With DFT-r2SCAN, we obtain for TiCoNiGe [I$\bar{4}$m2] a magnetisation of 0.29 T and a spin polarisation at Fermi level of -35 %.